Calculated properties

ordered Mg0.5Zn1.5GaPN4 [P1]
functional: PET-OMAD-S+D3(BJ) (machine-learned potential)
bulk modulus: 187 GPa